According to PW6B95-D3(BJ)//ωB97X-D3(BJ), the gas-phase silylation Al(CH3)3 + SiH4 → Al(SiH3)(CH3)2 + CH4 (remark: not checked against measurements) has a reaction enthalpy at 298 K of -7.8 kJ/mol.
At the PBE0-D3(BJ) level, the gas-phase reaction AlH3(NMe3) → AlH(NMe3) + H2 (remark: not checked against measurements) shows a reaction enthalpy at 298 K of 188.1 kJ/mol and a reaction entropy at 298 K and 1 bar of 137 J/(mol K).
According to r2SCAN-D4//ωB97X-D3(BJ), the reaction of Rh(CH2CHCH2)3 with N2H4 to form Rh(CH2CHCH2)2(NH2NH) and CH3CHCH2 in the gas phase (remark: the same calculation in ωB97M-V missed its lab check on transition metals' reaction enthalpies) has a reaction enthalpy at 298 K of 7.4 kJ/mol.
At the ωB97M-V//PBE0-D3(BJ) level, the gas-phase reaction Ge(OEt)2 → Ge(OH)(OEt) + C2H4 (remark: not checked against measurements) shows a reaction enthalpy at 298 K of 54.4 kJ/mol, a Gibbs energy of reaction at 298 K and 1 bar of 7 kJ/mol, a Gibbs energy of reaction at 500 K and 1 bar of -27 kJ/mol and a Gibbs energy of reaction at 700 K and 1 bar of -62 kJ/mol.